We ran HSE06 ΔSCF on r2SCAN geometries on the Al_Ti–H_i center in rutile (TiO2) (charge 0, atom: O with 2 Ti at 1.89 to 1.96 Å and 1 Al at 1.91 Å, 1.9 Å from the defect) (remark: such values missed their lab check) and found that its O 1s binding energy shift with respect to the pristine bulk is -0.03 eV.
When a free-standing (10-10) slab, 1.2 nm thick, of hexagonal TaSi2 (space group P6222) (17 atomic planes thick, silicon outermost on each side, initially 0.66 Å from the silicon plane beneath, conduction along [1-210] at 300 K) is calculated with RPBE on rescaled r2SCAN geometries (remark: not checked against measurements), the ballistic conductance per unit width for a Fermi level shift of -0.2 eV is 3.69 G₀/nm, the ballistic conductance per unit width for a Fermi level shift of -0.1 eV is 3.64 G₀/nm, the ballistic conductance per unit width for a Fermi level shift of +0.1 eV is 4.53 G₀/nm and the ballistic conductance per unit width for a Fermi level shift of +0.2 eV is 3.96 G₀/nm.
We ran DD-r2SCAN on a H_i center in cubic Sc2O3 (space group Ia-3) (μ_tot(q = 0) = 1 μB, μ_tot(q = -1) = 0 μB) (remark: one charge is never the lowest (negative U); such values missed their lab check) and found that its Franck–Condon shift d_FC in charge state 0, from the geometry of charge state -1 is 1.57 eV, its Huang–Rhys factor in charge state 0, starting from the geometry of charge state -1 is 33, its effective vibrational energy ħΩ of the charge 0 state along the 0/-1 configuration coordinate is 43 meV, its Franck–Condon shift d_FC in charge state -1, from the geometry of charge state 0 is 1.72 eV, its Huang–Rhys factor in charge state -1, starting from the geometry of charge state 0 is 34 and its effective vibrational energy ħΩ of the charge -1 state along the 0/-1 configuration coordinate is 46 meV.
We ran HSE06 (relaxed in HSE06) on interstitial Cl in amorphous In-Ga-Zn oxide (In:Ga:Zn = 1:3:6) (mean over sites) (remark: a learned potential made the glass; not checked against measurements; a lower hop is often missed; one hop doesn't show how mobile it is) and found that its lowest single-hop migration barrier of Cl, charge -1 is 1.36 eV.
We ran HSE06 on the Mg_Hf–Nb_Hf center in m-HfO2 (charge -2, spin 1/2, about C1 symmetry, nucleus: Nb with 7 O at 1.92 to 2.31 Å, part of the defect and with the most spin) (remark: transition-metal guests' couplings missed their lab check; the orbital term is left out, and may be large) and found that its axial part (A∥ − A_iso)/2 of the niobium-93 hyperfine tensor is 111 MHz.
We ran rev-vdW-DF2 on the reaction Pt(Cp)* + H* → Pt* + CpH* on Pt(111) (remark: this method puts whole depositions too far uphill) and found that its ΔE of reaction with adsorbates at infinite separation is 0.21 eV.
We ran binary-encounter-Bethe (BEB) theory on G0W0 levels//ωB97X-D3(BJ) on gaseous Ni(C2H4)(CO)2 (name: dicarbonyl(ethylene)nickel) (remark: not checked against measurements) and found that its total ionisation cross section σ_ion for 70 eV electrons is 15.3 Å², its total ionisation cross section σ_ion for 100 eV electrons is 15.7 Å², its total ionisation cross section σ_ion for 200 eV electrons is 13.8 Å², its total ionisation cross section σ_ion for 500 eV electrons is 8.93 Å² and its total ionisation cross section σ_ion for 1000 eV electrons is 5.67 Å².
We ran r2SCAN on Br_i migration in trigonal Ni2Al3 (space group P-3m1) (at rest Br takes a site of Ni and pushes that atom out, at the highest saddle for diffusion in three dimensions, Br next to 5 Ni and 4 Al, host Al/Ni displaced off the lattice sites) and found that its partial charge on bromine from Bader analysis is -0.67 e and its Br Bader volume is 19.4 Å^3.
When an O atom (bonded to Si and Ge of the surface) of reacted RuO4 (split into O2Ru (on Ge and Si), O (on Ge and Si) and O (on Si)) on Si0.5Ge0.5(100)-(2×1), with one Cl on each dimer atom (coverage 0.82 per nm²) is calculated with r2SCAN ΔSCF on r2SCAN+rVV10 geometries (remark: not checked against measurements; one random arrangement of the alloy; other products may be lower), the E_B(O 1s) − E_B(O 1s, O bonded to Ru in RuO4 gas) is -2.74 eV, the initial-state component of the O 1s binding energy shift with respect to O bound to Ru in gaseous RuO4 is -1.25 eV and the final-state relaxation contribution to the O 1s chemical shift from oxygen bonded to ruthenium in the free RuO4 molecule is -1.49 eV.
We ran TASK on r2SCAN geometries on InAs:N (F-43m, N_N = 2.8×10²⁰ cm⁻³, 1.56% of As sites) (non-SOC calculation, ordered array of charge-neutral dopants, undoped r2SCAN+rVV10 cell parameters) (remark: not checked against measurements) and found that its VBM shift upon doping, with host-core alignment is -0.014 eV, its band-unfolding weight of the VBM state is 97 %, its N contribution to the valence band maximum is 0.6 %, its CBM shift upon doping, with host-core alignment is -0.220 eV, its band-unfolding weight of the CBM state is 84 % and its projection of the CBM state onto N is 2.7 %.
We ran r2SCAN on P_i in amorphous TaC (atom relaxed after insertion at the largest voids, unweighted mean over sites) (remark: a learned potential made the glass) and found that its Bader charge of P at its equilibrium site is -0.36 e, its volume enclosed by the zero-flux surfaces around P at its equilibrium site is 15.6 Å^3, its local moment on the P atom at its resting site is 0 μB and its nearest-neighbour distance from P at its equilibrium position is 2.11 angstrom.
We ran HSE06 on r2SCAN geometries on a Zn atom (bonded to 4 O and 1 H; to 5 O without the defect; 1.90 Å from the defect) at an O vacancy holding one H (charge +1; as H on metal; the missing O was bonded to 2 In and 2 Zn; nearest metals In at 1.9 Å, Zn at 2.0 Å, Zn at 2.2 Å, In at 3.0 Å and Ga at 3.0 Å) in a-InGaZnO (In:Ga:Zn = 1:1:4) (remark: such values missed their lab check; a learned potential made the glass) and found that its ⁶⁷Zn quadrupolar coupling constant C_Q is 6.8 MHz.